A (0001) slab of Sc8In23MoS48 (scandium indium molybdenum sulfide) (space group R3, #146) was studied in r2SCAN, where its surface energy per unit area equals 0.28 J/m². A (100) slab of Ta35WN18 (tantalum tungsten nitride) (space group Cm, #8) was studied in r2SCAN, where its surface energy per unit area equals 2.97 J/m². The (100) surface of Mn2Ni4GaSn (space group P4/mmm) was studied in r2SCAN, where its surface energy per unit area equals 1.61 J/m². Within r2SCAN, an intermetallic NiCu2Be2(105) slab (space group I4/mmm, #139) (non-spin-polarized) is found to have a surface energy per unit area of 2.11 J/m². A (011) slab of LiLu2CuSe4 (lithium lutetium copper selenide) (space group P2_1/c, #14) was studied in r2SCAN, where its surface energy per unit area equals 0.38 J/m². A (21-30) slab of AuMoN2 (gold molybdenum nitride) (space group P6_3/mmc, #194) was studied in PBEsol, where its surface energy per unit area equals 2.00 J/m². Within r2SCAN+rVV10, a LiMg3IrPtGa2(0001) slab (space group P3m1, #156) is found to have a surface energy per unit area of 0.83 J/m². a wurtzite MgTe(11-20) slab was studied in r2SCAN, where its surface energy per unit area equals 0.35 J/m². Within r2SCAN, a (001) slab of Lu2Sc3O7 (lutetium scandium oxide) (space group C2/m, #12) is found to have a surface energy per unit area of 1.50 J/m². Within r2SCAN, a Sr3LaZnRuO8(100) slab (space group Amm2, #38) (remark: may be polar) is found to have a surface energy per unit area of 1.13 J/m². a zinc blende GeC(311) slab (space group F-43m, #216) was studied in r2SCAN (remark: may be polar), where its surface energy per unit area equals 2.66 J/m². A (100) slab of TlPaO3 (thallium protactinium oxide) (space group Pm-3m, #221) was studied in r2SCAN+rVV10, where its surface energy per unit area equals 0.99 J/m². Within r2SCAN, an IrGa32As7P24(110) slab (space group P-43m, #215) is found to have a surface energy per unit area of 0.85 J/m². Within r2SCAN+rVV10, an ordered BaMg0.5Hg0.5PF(103) slab (space group P-4m2, #115) is found to have a surface energy per unit area of 0.82 J/m². Within r2SCAN+rVV10, a (001) slab of HfTe3 (hafnium telluride) (space group P2_1/m, #11) is found to have a surface energy per unit area of 0.20 J/m². A (332) slab of Bi2S3 (bismuth sulfide) (space group Ia-3, #206) was studied in r2SCAN+rVV10, where its surface energy per unit area equals 0.44 J/m².